Relaxed structures from a DFT study of P on Si's site at the C core of the basal 90° Shockley partial in SiC (P63mc)

They can include metastable forms and reference structures, such as a clean host or a free molecule. Learned potentials proposed many of the starting structures, and made any amorphous part.

The defect in the dipole's cell (C448PSi447, charge +1), relaxed in r2SCAN:
896
Lattice="19.5304 -20.1947 -1.4829 17.7455 20.1947 1.5496 0 0 12.3107" pbc="T T T"
C 7.012 -2.977 -0.085
Si 5.331 -2.256 -0.105
C 19.104 -17.97 -0.037
Si 20.9 -17.345 -0.037
C 20.984 -15.451 -0.012
C 15.689 -15.424 -0.016
Si 17.462 -14.802 -0.01
Si 22.774 -14.825 -0.005
C 17.499 -12.908 0.012
C 22.815 -12.921 0.022
Si 15.736 -12.277 0.014
Si 21.041 -12.286 0.02
Si 26.388 -12.314 0.045
C 10.429 -10.414 0.024
C 15.736 -10.396 0.033
C 21.052 -10.391 0.04
Si 13.963 -9.781 0.033
Si 19.272 -9.76 0.041
Si 24.619 -9.747 0.049
C 8.648 -7.95 0.005
Si 10.42 -7.36 0.038
C 31.813 -5.318 0.026
Si 6.933 -4.854 -0.033
Si 28.179 -4.575 0.036
C 33.737 -2.812 -0.009
C 28.169 -2.602 0.001
Si 31.968 -2.15 -0.024
C 26.4 -10.398 0.052
C 13.942 -7.9 0.052
C 19.25 -7.863 0.061
C 24.616 -7.831 0.065
C 29.973 -7.827 0.052
Si 15.697 -7.26 0.062
Si 21.023 -7.231 0.067
Si 26.399 -7.177 0.067
C 10.413 -5.506 0.062
C 15.644 -5.373 0.087
C 20.967 -5.339 0.089
C 26.383 -5.256 0.081
Si 12.141 -4.827 0.085
Si 17.393 -4.728 0.092
Si 22.738 -4.693 0.096
C 12.085 -2.933 0.133
C 17.274 -2.834 0.118
C 22.619 -2.799 0.127
Si 15.482 -2.22 0.125
Si 20.793 -2.187 0.121
Si 26.225 -2.075 0.133
C 20.573 -0.303 0.141
Si 18.769 0.324 0.132
Si 10.326 -2.423 0.162
C 15.24 -0.333 0.161
Si 13.425 0.291 0.184
Si 24.046 0.37 0.197
C 25.84 -0.22 0.302
C 9.899 -0.551 0.503
C 8.318 -0.553 1.099
C 29.621 -0.195 1.302
C 4.438 -2.875 1.446
Si 7.887 -2.395 1.441
Si 2.712 -2.214 1.449
C 2.933 -0.318 1.409
Si 4.756 0.294 1.362
Si 31.411 0.386 1.423
C 4.939 2.184 1.427
Si 6.771 2.773 1.435
Si 18.244 -17.333 1.504
C 23.657 -15.471 1.529
C 18.329 -15.441 1.525
Si 14.833 -14.777 1.527
Si 20.109 -14.812 1.53
C 14.857 -12.894 1.549
Si 7.766 -7.352 1.538
C 7.78 -5.493 1.521
C 30.999 -2.759 1.528
Si 34.67 -2.185 1.523
Si 29.208 -2.051 1.499
C 34.881 -0.291 1.486
Si 36.684 0.333 1.498
C 31.586 2.275 1.497
Si 33.36 2.882 1.51
Si 28.166 3.021 1.525
C 6.819 4.676 1.492
C 28.178 4.869 1.54
Si 29.948 5.451 1.538
Si 10.429 10.438 1.544
C 15.8 12.309 1.53
C 21.1 12.284 1.533
Si 17.584 12.932 1.527
Si 22.871 12.886 1.534
Si 12.242 12.975 1.528
C 17.645 14.825 1.504
C 22.909 14.765 1.51
Si 14.099 15.485 1.502
Si 19.434 15.452 1.499
C 19.556 17.35 1.467
Si 17.811 17.996 1.468
C 20.151 -12.913 1.554
C 25.488 -12.946 1.576
Si 13.091 -12.273 1.551
Si 18.383 -12.283 1.555
Si 23.711 -12.294 1.567
C 13.088 -10.405 1.568
C 18.389 -10.394 1.575
C 23.725 -10.389 1.583
Si 11.313 -9.808 1.566
Si 16.614 -9.766 1.576
Si 21.942 -9.754 1.583
Si 27.291 -9.747 1.594
C 11.302 -7.944 1.577
C 16.588 -7.874 1.597
C 21.928 -7.85 1.603
C 27.296 -7.82 1.602
Si 13.055 -7.303 1.593
Si 18.353 -7.243 1.603
Si 23.707 -7.209 1.608
Si 29.079 -7.17 1.589
C 13.02 -5.425 1.62
C 18.294 -5.354 1.627
C 23.665 -5.31 1.628
C 29.093 -5.236 1.577
Si 9.541 -4.925 1.602
Si 14.753 -4.755 1.63
Si 20.054 -4.714 1.633
Si 30.924 -4.66 1.562
Si 25.445 -4.645 1.631
C 21.248 2.23 1.647
C 26.43 2.39 1.639
Si 17.705 2.839 1.642
Si 22.987 2.877 1.646
C 12.231 4.66 1.606
C 17.614 4.726 1.612
C 22.92 4.762 1.611
Si 8.624 5.284 1.561
Si 14.023 5.33 1.605
Si 19.381 5.366 1.608
Si 24.664 5.432 1.596
C 8.637 7.213 1.555
C 13.989 7.235 1.579
C 19.339 7.258 1.584
C 24.643 7.302 1.578
C 29.954 7.321 1.559
Si 12.204 7.864 1.57
Si 17.559 7.881 1.579
Si 22.869 7.895 1.579
Si 28.18 7.921 1.562
C 12.206 9.775 1.551
C 17.55 9.771 1.557
C 22.856 9.768 1.562
Si 15.776 10.408 1.551
Si 21.089 10.397 1.556
Si 26.397 10.38 1.566
C 9.557 -3.089 1.665
C 14.646 -2.852 1.663
C 19.931 -2.82 1.657
C 25.35 -2.746 1.669
Si 12.861 -2.28 1.683
Si 18.125 -2.201 1.657
Si 23.486 -2.156 1.67
C 17.914 -0.315 1.672
C 23.217 -0.278 1.722
Si 16.105 0.312 1.685
Si 21.418 0.339 1.683
C 10.523 2.022 1.665
C 15.938 2.203 1.652
Si 12.328 2.766 1.654
C 12.518 -0.358 1.772
P 10.714 0.179 1.879
Si 26.623 0.545 1.883
Si 7.476 0.214 2.74
Si 28.832 0.548 2.806
C 5.622 -0.359 2.873
C 19.104 -17.97 3.041
Si 20.9 -17.345 3.04
Si 6.934 -4.853 3.045
C 7.014 -2.976 2.992
Si 5.331 -2.255 2.973
C 32.238 -0.263 2.976
Si 2.072 0.322 2.957
Si 34.036 0.349 3.02
C 7.682 2.105 2.963
C 2.241 2.213 2.979
C 34.206 2.239 3.046
C 29.008 2.395 3.042
Si 4.052 2.828 2.974
Si 30.767 2.943 3.043
Si 5.927 5.335 3.033
C 14.976 14.841 3.044
C 20.29 14.808 3.043
Si 22.069 15.421 3.04
Si 16.778 15.465 3.039
C 16.897 17.363 3.012
C 20.984 -15.451 3.065
C 15.689 -15.424 3.062
Si 17.462 -14.802 3.068
Si 22.774 -14.825 3.072
C 17.499 -12.908 3.09
C 22.815 -12.921 3.099
Si 15.736 -12.277 3.091
Si 21.041 -12.286 3.098
Si 26.389 -12.314 3.122
C 10.429 -10.414 3.102
C 15.736 -10.396 3.111
C 21.052 -10.391 3.118
C 26.4 -10.398 3.129
Si 13.963 -9.781 3.111
Si 19.272 -9.76 3.119
Si 24.619 -9.747 3.127
C 8.648 -7.95 3.083
C 13.941 -7.9 3.13
C 19.25 -7.863 3.139
C 24.616 -7.831 3.143
C 29.973 -7.826 3.129
Si 10.42 -7.36 3.116
Si 15.697 -7.26 3.139
Si 21.023 -7.231 3.145
Si 26.399 -7.177 3.144
C 10.414 -5.506 3.14
C 31.813 -5.318 3.104
Si 28.179 -4.575 3.114
C 33.737 -2.812 3.068
C 28.169 -2.602 3.079
Si 31.968 -2.15 3.053
C 9.532 4.611 3.113
C 25.545 4.833 3.136
C 30.812 4.817 3.071
Si 11.321 5.295 3.136
Si 16.712 5.355 3.146
Si 22.031 5.382 3.146
Si 27.3 5.466 3.091
C 11.31 7.215 3.111
C 16.671 7.252 3.121
C 21.995 7.269 3.122
C 27.295 7.328 3.1
Si 9.531 7.865 3.094
Si 14.885 7.873 3.115
Si 20.22 7.884 3.119
Si 25.52 7.913 3.113
C 9.537 9.786 3.083
C 14.882 9.771 3.093
C 20.207 9.768 3.098
C 25.511 9.775 3.106
Si 13.105 10.416 3.087
Si 18.438 10.404 3.092
Si 23.737 10.386 3.099
C 13.127 12.327 3.069
C 18.458 12.3 3.069
C 23.739 12.261 3.079
Si 14.92 12.945 3.065
Si 20.234 12.918 3.068
C 15.644 -5.373 3.164
C 20.967 -5.339 3.167
C 26.383 -5.256 3.159
Si 12.144 -4.83 3.165
Si 17.393 -4.728 3.17
Si 22.738 -4.693 3.174
C 12.091 -2.94 3.213
C 17.273 -2.834 3.194
C 22.619 -2.799 3.204
Si 10.333 -2.432 3.225
Si 15.481 -2.221 3.206
Si 20.793 -2.187 3.198
Si 26.225 -2.075 3.21
C 15.237 -0.334 3.225
C 20.573 -0.303 3.218
Si 18.769 0.324 3.208
C 13.249 2.171 3.205
C 18.604 2.215 3.185
C 23.866 2.26 3.191
Si 9.533 2.685 3.155
Si 15.028 2.822 3.188
Si 20.358 2.852 3.181
Si 25.57 2.971 3.176
C 14.935 4.709 3.15
C 20.275 4.738 3.152
Si 13.421 0.288 3.296
Si 24.046 0.37 3.274
C 25.84 -0.22 3.379
C 9.944 -0.573 3.49
C 8.325 -0.547 4.153
C 29.621 -0.195 4.38
Si 4.756 0.295 4.442
C 4.439 -2.874 4.524
Si 7.897 -2.387 4.511
Si 2.713 -2.214 4.526
C 2.934 -0.318 4.486
Si 31.411 0.386 4.501
C 4.938 2.184 4.504
Si 6.771 2.772 4.515
C 19.556 17.35 4.545
Si 17.811 17.996 4.546
C 18.009 19.892 4.519
Si 18.244 -17.333 4.582
C 23.657 -15.471 4.607
C 18.329 -15.441 4.603
Si 14.833 -14.777 4.605
Si 20.109 -14.812 4.608
C 14.857 -12.894 4.627
C 20.151 -12.913 4.632
Si 13.091 -12.273 4.628
Si 18.383 -12.283 4.633
Si 23.712 -12.294 4.644
C 13.088 -10.405 4.646
Si 11.313 -9.808 4.644
Si 7.767 -7.35 4.616
C 7.783 -5.489 4.598
Si 30.924 -4.66 4.64
C 30.999 -2.759 4.606
Si 34.67 -2.185 4.601
Si 29.208 -2.051 4.577
C 34.881 -0.291 4.564
Si 36.684 0.333 4.575
C 31.586 2.275 4.574
Si 33.36 2.882 4.587
Si 28.166 3.021 4.603
C 6.82 4.676 4.569
C 28.178 4.869 4.618
Si 8.626 5.284 4.638
Si 29.948 5.451 4.616
C 8.637 7.214 4.631
C 29.954 7.321 4.636
Si 12.204 7.865 4.648
Si 28.18 7.921 4.64
C 12.206 9.776 4.628
C 17.55 9.771 4.635
C 22.856 9.768 4.64
Si 10.429 10.438 4.621
Si 15.776 10.408 4.628
Si 21.089 10.397 4.634
Si 26.397 10.38 4.644
C 15.8 12.309 4.607
C 21.1 12.285 4.611
Si 17.584 12.932 4.604
Si 22.871 12.887 4.612
Si 12.242 12.975 4.606
C 17.645 14.825 4.582
C 22.909 14.765 4.588
Si 14.099 15.485 4.579
Si 19.434 15.452 4.577
C 25.489 -12.946 4.654
C 18.389 -10.394 4.653
C 23.725 -10.389 4.661
Si 16.614 -9.766 4.654
Si 21.942 -9.754 4.661
Si 27.291 -9.747 4.672
C 11.302 -7.944 4.655
C 16.588 -7.874 4.674
C 21.928 -7.85 4.68
C 27.296 -7.819 4.679
Si 13.055 -7.302 4.672
Si 18.353 -7.243 4.681
Si 23.707 -7.209 4.685
Si 29.079 -7.17 4.667
C 13.021 -5.426 4.7
C 18.294 -5.354 4.704
C 23.665 -5.31 4.706
C 29.093 -5.236 4.654
Si 9.544 -4.917 4.679
Si 14.755 -4.755 4.709
Si 20.054 -4.714 4.71
Si 25.445 -4.645 4.709
C 9.566 -3.076 4.74
C 14.652 -2.86 4.742
C 19.932 -2.82 4.734
C 25.35 -2.746 4.747
Si 18.125 -2.202 4.735
Si 23.486 -2.156 4.747
C 17.913 -0.316 4.746
C 10.509 2.079 4.725
C 15.938 2.201 4.73
C 21.248 2.23 4.725
C 26.43 2.39 4.716
Si 12.306 2.774 4.73
Si 17.704 2.838 4.72
Si 22.987 2.877 4.724
C 12.237 4.671 4.684
C 17.614 4.726 4.69
C 22.92 4.761 4.689
Si 14.023 5.334 4.683
Si 19.38 5.366 4.686
Si 24.664 5.432 4.674
C 13.991 7.238 4.657
C 19.339 7.258 4.661
C 24.643 7.302 4.655
Si 17.559 7.881 4.657
Si 22.869 7.895 4.657
Si 12.873 -2.266 4.765
C 12.574 -0.38 4.848
C 23.217 -0.278 4.799
Si 16.102 0.309 4.761
Si 21.417 0.339 4.761
Si 10.715 0.19 4.974
Si 26.623 0.544 4.961
Si 7.491 0.217 5.826
C 5.625 -0.357 5.949
Si 28.832 0.548 5.883
Si 5.335 -2.252 6.049
Si 2.073 0.322 6.034
C 7.686 2.108 6.042
C 19.104 -17.97 6.118
Si 20.9 -17.345 6.118
C 20.984 -15.451 6.143
C 15.689 -15.424 6.14
Si 17.462 -14.802 6.145
Si 6.936 -4.85 6.121
C 7.018 -2.972 6.065
C 33.737 -2.812 6.146
Si 31.968 -2.15 6.131
C 32.238 -0.263 6.054
Si 34.036 0.349 6.098
C 2.242 2.213 6.057
C 34.206 2.239 6.124
C 29.008 2.395 6.119
Si 4.053 2.828 6.053
Si 30.767 2.943 6.121
C 30.812 4.817 6.149
Si 5.928 5.335 6.111
C 13.126 12.328 6.147
C 18.458 12.3 6.147
Si 14.92 12.945 6.143
Si 20.234 12.919 6.145
C 14.976 14.841 6.122
C 20.29 14.808 6.121
Si 22.069 15.422 6.118
Si 16.778 15.465 6.117
C 16.897 17.363 6.09
Si 22.775 -14.826 6.15
C 17.499 -12.908 6.168
C 22.815 -12.921 6.177
Si 15.736 -12.277 6.169
Si 21.041 -12.286 6.175
Si 26.388 -12.313 6.201
C 10.429 -10.414 6.18
C 15.736 -10.396 6.189
C 21.052 -10.391 6.195
C 26.399 -10.397 6.207
Si 13.963 -9.781 6.189
Si 19.272 -9.76 6.196
Si 24.619 -9.747 6.205
C 8.648 -7.949 6.161
C 13.942 -7.9 6.208
C 19.25 -7.863 6.216
C 24.616 -7.831 6.221
C 29.973 -7.826 6.207
Si 10.42 -7.357 6.193
Si 15.697 -7.261 6.217
Si 21.023 -7.231 6.222
Si 26.399 -7.177 6.222
C 10.412 -5.504 6.217
C 15.645 -5.375 6.243
C 20.967 -5.339 6.244
C 26.383 -5.256 6.236
C 31.813 -5.318 6.182
Si 12.141 -4.823 6.242
Si 17.394 -4.729 6.248
Si 28.179 -4.575 6.192
C 28.169 -2.602 6.156
Si 9.542 2.695 6.219
C 9.529 4.624 6.195
C 14.935 4.709 6.228
C 20.275 4.738 6.23
C 25.545 4.833 6.214
Si 11.321 5.299 6.213
Si 16.711 5.355 6.224
Si 22.031 5.382 6.224
Si 27.3 5.467 6.168
C 11.311 7.219 6.189
C 16.671 7.252 6.199
C 21.995 7.268 6.2
C 27.295 7.328 6.178
Si 9.531 7.865 6.172
Si 14.886 7.874 6.193
Si 20.22 7.884 6.197
Si 25.52 7.913 6.19
C 9.537 9.786 6.16
C 14.882 9.772 6.171
C 20.207 9.768 6.176
C 25.511 9.775 6.184
Si 13.105 10.417 6.164
Si 18.438 10.404 6.17
Si 23.738 10.387 6.176
C 23.74 12.262 6.156
Si 22.738 -4.693 6.251
C 12.087 -2.936 6.29
C 17.277 -2.835 6.272
C 22.619 -2.799 6.281
Si 10.327 -2.411 6.315
Si 15.485 -2.22 6.283
Si 20.792 -2.187 6.276
Si 26.224 -2.075 6.288
C 15.253 -0.334 6.31
C 20.572 -0.303 6.295
Si 18.768 0.323 6.285
C 13.245 2.169 6.278
C 18.604 2.215 6.262
C 23.866 2.26 6.269
Si 15.022 2.82 6.263
Si 20.358 2.852 6.259
Si 25.57 2.971 6.253
Si 13.431 0.279 6.36
Si 24.046 0.37 6.352
C 25.84 -0.22 6.457
C 9.902 -0.575 6.598
C 8.318 -0.557 7.247
C 29.621 -0.195 7.457
Si 4.76 0.295 7.518
C 4.441 -2.874 7.6
Si 7.892 -2.39 7.594
Si 2.714 -2.213 7.603
C 2.935 -0.318 7.564
C 34.881 -0.292 7.642
Si 31.411 0.386 7.579
C 4.939 2.184 7.582
Si 6.774 2.771 7.592
C 6.821 4.676 7.648
C 19.557 17.35 7.623
Si 17.811 17.996 7.623
C 18.009 19.892 7.596
Si 18.244 -17.333 7.66
C 23.658 -15.471 7.685
C 18.329 -15.441 7.681
Si 14.833 -14.777 7.682
Si 20.109 -14.812 7.686
C 14.857 -12.893 7.704
C 20.151 -12.913 7.71
C 25.489 -12.946 7.732
Si 13.091 -12.272 7.706
Si 18.383 -12.283 7.71
Si 23.712 -12.294 7.722
C 13.088 -10.405 7.724
C 18.389 -10.394 7.731
C 23.726 -10.389 7.739
Si 11.313 -9.806 7.721
Si 16.614 -9.766 7.732
Si 21.942 -9.754 7.739
Si 27.291 -9.747 7.75
C 11.302 -7.942 7.733
Si 7.766 -7.35 7.693
Si 13.055 -7.3 7.749
Si 29.079 -7.17 7.745
C 7.78 -5.491 7.675
C 29.093 -5.236 7.732
Si 30.924 -4.66 7.718
C 30.999 -2.759 7.684
Si 34.67 -2.185 7.678
Si 29.208 -2.051 7.655
Si 36.684 0.333 7.653
C 31.586 2.275 7.652
Si 33.36 2.882 7.665
Si 28.166 3.021 7.68
C 28.178 4.869 7.696
Si 8.625 5.289 7.715
Si 29.948 5.451 7.693
C 8.637 7.218 7.71
C 13.992 7.239 7.735
C 19.339 7.258 7.739
C 24.642 7.302 7.733
C 29.954 7.321 7.714
Si 12.205 7.866 7.725
Si 17.559 7.881 7.734
Si 22.869 7.895 7.735
Si 28.18 7.921 7.718
C 12.206 9.777 7.706
C 17.55 9.771 7.712
C 22.856 9.768 7.718
Si 10.429 10.438 7.699
Si 15.776 10.408 7.706
Si 21.089 10.398 7.711
Si 26.397 10.38 7.721
C 15.8 12.31 7.685
C 21.101 12.285 7.689
Si 17.584 12.932 7.682
Si 22.872 12.888 7.69
Si 12.242 12.975 7.683
C 17.645 14.825 7.66
C 22.911 14.767 7.665
Si 14.099 15.485 7.657
Si 19.435 15.452 7.655
C 16.588 -7.875 7.753
C 21.928 -7.85 7.758
C 27.296 -7.819 7.757
Si 18.353 -7.244 7.759
Si 23.707 -7.209 7.763
C 13.02 -5.424 7.777
C 18.295 -5.355 7.782
C 23.665 -5.31 7.784
Si 9.542 -4.917 7.758
Si 14.754 -4.755 7.786
Si 20.054 -4.714 7.788
Si 25.445 -4.645 7.787
C 9.56 -3.084 7.823
C 14.652 -2.86 7.819
C 19.933 -2.821 7.812
C 25.35 -2.746 7.824
Si 12.872 -2.263 7.839
Si 18.127 -2.202 7.813
Si 23.486 -2.157 7.825
C 17.918 -0.316 7.827
Si 16.109 0.31 7.839
Si 21.416 0.339 7.839
C 10.511 2.083 7.802
C 15.937 2.202 7.807
C 21.248 2.23 7.803
C 26.43 2.39 7.794
Si 12.305 2.772 7.803
Si 17.703 2.839 7.797
Si 22.987 2.877 7.802
C 12.237 4.672 7.761
C 17.614 4.726 7.768
C 22.92 4.761 7.766
Si 14.022 5.334 7.76
Si 19.38 5.366 7.763
Si 24.663 5.431 7.752
C 12.576 -0.379 7.921
C 23.216 -0.278 7.877
Si 10.708 0.187 8.043
Si 26.623 0.544 8.039
Si 7.491 0.21 8.902
C 5.625 -0.359 9.028
Si 28.832 0.548 8.961
C 7.014 -2.976 9.146
Si 5.333 -2.253 9.127
C 32.238 -0.263 9.131
Si 2.074 0.321 9.112
C 7.686 2.106 9.121
C 2.242 2.213 9.135
Si 4.054 2.828 9.13
C 19.104 -17.97 9.196
Si 20.9 -17.345 9.196
C 20.984 -15.451 9.22
C 15.689 -15.424 9.217
Si 17.462 -14.802 9.223
Si 22.775 -14.826 9.228
C 17.499 -12.908 9.245
Si 15.736 -12.277 9.247
C 8.648 -7.949 9.238
Si 6.934 -4.852 9.199
C 33.737 -2.812 9.224
C 28.169 -2.602 9.234
Si 31.968 -2.15 9.209
Si 34.036 0.349 9.175
C 34.206 2.239 9.202
C 29.008 2.395 9.197
Si 30.767 2.943 9.199
C 30.812 4.817 9.227
Si 5.928 5.334 9.188
Si 27.3 5.467 9.246
C 9.537 9.786 9.239
C 14.882 9.772 9.249
Si 13.105 10.417 9.242
Si 18.438 10.404 9.247
C 13.126 12.328 9.225
C 18.458 12.3 9.225
C 23.74 12.261 9.234
Si 14.92 12.945 9.22
Si 20.234 12.919 9.223
C 14.976 14.841 9.199
C 20.291 14.809 9.198
Si 22.07 15.423 9.195
Si 16.778 15.465 9.194
C 16.897 17.363 9.168
C 22.815 -12.921 9.255
Si 21.041 -12.286 9.253
Si 26.388 -12.314 9.279
C 10.428 -10.414 9.257
C 15.736 -10.396 9.266
C 21.052 -10.391 9.273
C 26.4 -10.398 9.285
Si 13.963 -9.78 9.266
Si 19.272 -9.76 9.274
Si 24.619 -9.747 9.282
C 13.942 -7.9 9.285
C 19.25 -7.863 9.294
C 24.616 -7.831 9.298
C 29.973 -7.826 9.285
Si 10.42 -7.357 9.272
Si 15.697 -7.261 9.294
Si 21.023 -7.231 9.3
Si 26.399 -7.177 9.3
C 10.412 -5.503 9.297
C 15.645 -5.375 9.32
C 20.967 -5.339 9.322
C 26.383 -5.256 9.314
C 31.813 -5.318 9.26
Si 12.14 -4.822 9.318
Si 17.394 -4.729 9.325
Si 22.738 -4.693 9.329
Si 28.179 -4.575 9.269
C 18.604 2.215 9.34
C 23.866 2.26 9.347
Si 9.541 2.696 9.288
Si 15.022 2.821 9.34
Si 20.358 2.852 9.336
Si 25.569 2.971 9.331
C 9.529 4.624 9.274
C 14.936 4.71 9.305
C 20.275 4.738 9.307
C 25.545 4.833 9.292
Si 11.321 5.299 9.288
Si 16.712 5.355 9.301
Si 22.031 5.382 9.301
C 11.311 7.219 9.266
C 16.671 7.252 9.277
C 21.995 7.269 9.277
C 27.294 7.328 9.255
Si 9.531 7.865 9.25
Si 14.886 7.874 9.27
Si 20.22 7.884 9.274
Si 25.52 7.913 9.268
C 20.207 9.768 9.254
C 25.511 9.775 9.261
Si 23.738 10.386 9.254
C 12.085 -2.934 9.368
C 17.277 -2.835 9.35
C 22.619 -2.799 9.36
Si 10.324 -2.409 9.39
Si 15.485 -2.22 9.359
Si 20.793 -2.187 9.354
Si 26.224 -2.075 9.366
C 15.253 -0.334 9.387
C 20.572 -0.303 9.374
Si 13.433 0.281 9.426
Si 18.768 0.323 9.365
Si 24.046 0.37 9.43
C 13.245 2.171 9.356
C 25.84 -0.22 9.535
C 9.899 -0.576 9.692
C 8.315 -0.556 10.335
C 29.621 -0.195 10.535
C 2.935 -0.318 10.642
Si 4.759 0.293 10.595
Si 18.244 -17.333 10.737
C 4.439 -2.875 10.678
Si 7.886 -2.39 10.673
Si 2.713 -2.214 10.681
Si 29.208 -2.051 10.733
C 34.881 -0.292 10.719
Si 36.684 0.333 10.731
Si 31.411 0.386 10.656
C 4.939 2.183 10.66
C 31.586 2.275 10.73
Si 6.773 2.77 10.666
Si 33.36 2.882 10.743
C 6.82 4.675 10.726
C 17.645 14.825 10.737
C 22.91 14.765 10.743
Si 14.099 15.485 10.735
Si 19.435 15.452 10.732
C 19.557 17.35 10.7
Si 17.811 17.995 10.701
C 18.009 19.892 10.674
C 23.657 -15.471 10.762
C 18.329 -15.441 10.758
Si 14.833 -14.777 10.76
Si 20.109 -14.812 10.763
C 14.857 -12.894 10.782
C 20.151 -12.913 10.787
C 25.488 -12.946 10.809
Si 13.091 -12.273 10.784
Si 18.383 -12.283 10.788
Si 23.711 -12.294 10.8
C 13.088 -10.405 10.801
C 18.389 -10.394 10.808
C 23.725 -10.389 10.817
Si 11.313 -9.807 10.799
Si 16.614 -9.766 10.81
Si 21.942 -9.754 10.816
Si 27.291 -9.747 10.827
C 11.302 -7.943 10.81
C 16.588 -7.874 10.83
C 21.928 -7.85 10.836
C 27.296 -7.82 10.835
Si 7.767 -7.35 10.771
Si 13.055 -7.301 10.826
Si 18.353 -7.243 10.837
Si 23.707 -7.209 10.841
Si 29.079 -7.17 10.823
C 7.781 -5.49 10.754
C 29.093 -5.236 10.81
Si 9.542 -4.916 10.837
Si 30.924 -4.66 10.796
C 30.999 -2.759 10.761
Si 34.67 -2.185 10.756
Si 28.166 3.021 10.758
C 12.238 4.672 10.838
C 17.614 4.726 10.845
C 22.92 4.761 10.844
C 28.178 4.869 10.774
Si 8.625 5.284 10.793
Si 14.023 5.334 10.836
Si 19.38 5.366 10.841
Si 24.664 5.432 10.829
Si 29.948 5.451 10.771
C 8.637 7.214 10.79
C 13.992 7.239 10.812
C 19.339 7.258 10.817
C 24.643 7.302 10.811
C 29.954 7.321 10.792
Si 12.204 7.864 10.803
Si 17.559 7.881 10.812
Si 22.869 7.895 10.813
Si 28.18 7.921 10.795
C 12.206 9.776 10.784
C 17.55 9.771 10.79
C 22.856 9.768 10.796
Si 10.429 10.438 10.777
Si 15.776 10.408 10.784
Si 21.089 10.397 10.789
Si 26.397 10.381 10.799
C 15.8 12.309 10.763
C 21.1 12.285 10.766
Si 17.584 12.932 10.76
Si 22.871 12.887 10.767
Si 12.242 12.975 10.761
C 13.02 -5.424 10.853
C 18.294 -5.354 10.86
C 23.665 -5.31 10.861
Si 14.754 -4.755 10.863
Si 20.054 -4.714 10.866
Si 25.445 -4.645 10.864
C 9.558 -3.076 10.906
C 14.652 -2.859 10.896
C 19.932 -2.82 10.89
C 25.35 -2.746 10.902
Si 12.873 -2.264 10.911
Si 18.126 -2.202 10.891
Si 23.486 -2.156 10.903
C 17.914 -0.316 10.907
Si 16.104 0.311 10.917
Si 21.417 0.339 10.917
C 10.514 2.084 10.88
C 15.937 2.202 10.885
C 21.248 2.23 10.88
C 26.43 2.39 10.872
Si 12.308 2.778 10.878
Si 17.704 2.839 10.874
Si 22.987 2.877 10.879
C 12.578 -0.378 10.996
C 23.217 -0.278 10.955
Si 10.726 0.198 11.106
Si 26.623 0.544 11.116
Si 7.484 0.208 11.976
Si 28.832 0.548 12.039
C 5.624 -0.361 12.108
C 32.238 -0.263 12.209
Si 2.073 0.322 12.189
C 7.683 2.102 12.198
C 2.242 2.213 12.212
Si 4.053 2.828 12.207
C 16.897 17.363 12.245
Si 34.036 0.349 12.253
C 34.206 2.239 12.279
C 29.008 2.395 12.275
Si 30.767 2.943 12.276
C 30.812 4.817 12.304
Si 5.927 5.335 12.265
Si 27.3 5.467 12.324
C 11.31 7.214 12.345
C 27.295 7.328 12.333
Si 9.531 7.865 12.328
Si 14.885 7.873 12.348
Si 25.52 7.913 12.346
C 9.537 9.785 12.316
C 14.882 9.771 12.327
C 20.207 9.768 12.331
C 25.511 9.775 12.339
Si 13.105 10.416 12.32
Si 18.438 10.404 12.325
Si 23.738 10.386 12.332
C 13.127 12.327 12.303
C 18.458 12.3 12.302
C 23.74 12.261 12.312
Si 14.92 12.945 12.298
Si 20.234 12.918 12.301
C 14.976 14.841 12.277
C 20.29 14.808 12.276
Si 22.069 15.422 12.272
Si 16.778 15.465 12.272
C 13.247 2.172 12.433
C 18.604 2.216 12.418
C 23.866 2.26 12.424
Si 9.53 2.681 12.355
Si 15.028 2.822 12.418
Si 20.358 2.852 12.414
Si 25.57 2.971 12.409
C 9.531 4.61 12.358
C 14.935 4.709 12.383
C 20.275 4.738 12.385
C 25.545 4.833 12.369
Si 11.321 5.294 12.366
Si 16.712 5.355 12.379
Si 22.031 5.382 12.379
C 16.671 7.252 12.354
C 21.995 7.268 12.355
Si 20.22 7.884 12.352
C 18.009 19.892 13.752
